Computed values

Calculations on gaseous GeMe3(OCH2CF3) (name: trimethyl(2,2,2-trifluoroethoxy)germane) with G0W0@ωB97X-D3(BJ)//ωB97X-D3(BJ) yield a binding energy of the occupied level numbered 13 from the HOMO, degenerate sets counted once of 16.7 eV, a binding energy of the occupied level numbered 14 from the HOMO, degenerate sets counted once of 17.4 eV and a binding energy of the occupied level numbered 15 from the HOMO, degenerate sets counted once of 18.8 eV.
Calculations on the Cl_C–C_Si center in 4H-silicon carbide in P63mc (4H polytype, charge 0, spin 1/2, on the hexagonal site of C and the quasi-cubic site of Si, about Cs symmetry, nucleus: Cl with 3 Si at 2.18 to 2.51 Å, part of the defect, 2.51 Å from the atom with the most spin) with PBEsol on HSE06 geometries yield an eQV_zz/h for ³⁵Cl of 25.1 MHz and a net spin within the atom's Voronoi cell of 0.019 electrons.
With LAK on r²SCAN geometries, we obtain for an O atom (bonded to 2 In and 1 Zn; 3.69 Å from the defect) at an O vacancy (charge +2; the missing O was bonded to 3 In and 1 Zn; nearest metals Zn at 2.0 Å, In at 2.2 Å, In at 2.6 Å, Zn at 2.8 Å and In at 3.2 Å) in In-Ga-Zn oxide (amorphous, 2:1:2 metal atomic ratio) (remark: such values missed their lab check; a learned potential made the glass; the sign means little, as η is near 1) an oxygen-17 quadrupolar coupling C_Q of -3.64 MHz.
With HSE06 ΔSCF, we obtain for an N atom (bonded to 1 Ge at 1.80 Å and 3 Ga at 2.00 to 2.08 Å; bonded to the added Ge; 1.5 Å into the GaN from the interface at the Ga face (0001) of GaN) at a Ga dangling bond (backed by three N) with Ge in place of the Ga (charge +2; 1.3 Å into the GaN from the interface at the Ga face (0001) of GaN) in a stack of Al2SiO5 on GaN(0001) (remark: atoms' shifts narrowly missed their lab check; one small model of the interface) a N 1s BE shift (reference: mean line position inside defect-free GaN) of 1.91 eV.
With TASK, we obtain for interstitial H near the interface of amorphous Al2O3 on bixbyite In2O3(001) (2.1 Å into the bixbyite In2O3 from interface 1, bonded to 1 O at charge +1, bonded to 1 In at charge -1) (remark: one site in one model; one charge is only metastable; its depth differs with its charge; the same calculation in HSE06 missed its lab check) an ε(+1/0) − E_VBM of bixbyite In2O3 of 4.79 eV.
Calculations on an O atom (bonded to 2 In and 1 Ga; 1.52 Å from the defect) at interstitial H (charge +1; as a hydroxyl; nearest metals Ga at 2.3 Å, Ga at 2.5 Å, In at 2.8 Å, Ga at 2.8 Å and In at 3.3 Å) in non-crystalline In-Ga oxide of metal composition In:Ga = 1:5 with r2SCAN (remark: not checked against measurements; a learned potential made the glass; includes a lasting rearrangement of the glass; without the cell's charged background, about 0.2 eV higher per unit of positive charge; with the core hole its sign may differ) yield an initial-state oxygen 1s core-electron binding energy minus its mean value in the film without defects of -0.11 eV and an initial-state ΔBE(O 1s) vs. the same atom without the defect of 0.59 eV.
Calculations on outward diffusion of B at the Ni/Si-terminated NiSi(010) surface (axes b < a < c, 1.7 B atoms/nm², from its most stable site up to 2.15 Å deep to that on the surface) with r²SCAN+rVV10 on rescaled rev-vdW-DF2 geometries (remark: not checked against measurements; a host atom moved far off its site; metastable, as a structure with a displaced host atom lies over 1 eV lower) yield an overall barrier height excluding zero-point energy of 0.46 eV.
Calculations on a Zn atom (bonded to 3 O; to 4 O without the defect; 1.36 Å from the defect) at an O vacancy with one H 4.2 Å away (charge -1; as H on metal; the missing O was bonded to 1 Ga and 3 Zn; the metals nearest to the vacant site are Zn at 1.4 Å, Zn at 1.4 Å, Zn at 1.6 Å, Zn at 3.4 Å and Zn at 3.4 Å) in In-Ga-Zn oxide (amorphous, 1:3:6 metal atomic ratio) with LAK on r²SCAN geometries (remark: such values missed their lab check; a learned potential made the glass; metals trap two of the electrons, and in HSE06 such forms are almost never as stable as charge +1) yield a nuclear quadrupole coupling constant C_Q of ⁶⁷Zn of 13.3 MHz.
Calculations on the N adatom on the mixed Si/Ti-terminated TiSi(210) surface (axes b < c < a, the most weakly bound atom of an adsorbed layer of 5.1 N atoms/nm² (5 per cell), with the others left on the surface, most stable site) with rev-vdW-DF2 yield a wavenumber ν̃ of the lowest of three localised nitrogen vibrations in a static lattice of 302 1/cm, a N vibrational frequency (second highest of three modes, frozen lattice) of 368 1/cm and a highest of the three N normal-mode frequencies in a rigid host of 758 1/cm.
With DD-RSH-CAM, we obtain for the W_i defect in Ge4Se3S in P-1 (alloy with ordered site occupancies) (remark: a lower state may be missing; a charge may not be stable; a further charge may be stable; this method missed its lab check) a highest stable charge state of 4 e and a lowest charge state that is stable of -3 e.
With ωB97M-V/C-PCM//B3LYP-D4, we obtain for the Si-O bond-breaking step in wet etching of SiO2 (modeled by the Si(OH)2F-OSiH3 cluster) by liquid water (model with 4 extra explicit waters, reacting associatively in pure water) (remark: this method missed its lab check) an overall free-energy barrier ΔG‡ (25 °C, largest climb from the reactants or any earlier minimum) of 63.0 kJ/mol and a log10 of the pseudo-first-order Eyring rate constant per bond in s⁻¹ at 25 °C in pure water of 1.8.
Calculations on diffusive transport of chlorine along the Σ3[1-10](112) symmetric tilt GB in rhodium (fcc) with r2SCAN (remark: this method missed its lab check) yield an excess energy of Cl on a substitutional site over the most favorable Cl configuration there of 0.00 eV, a ΔE(Cl_Rh–V_Rh) vs. the lowest-energy Cl configuration there of 0.65 eV and an interstitial or interstitialcy Cl defect energy, with the most stable Cl state there as zero of 0.97 eV.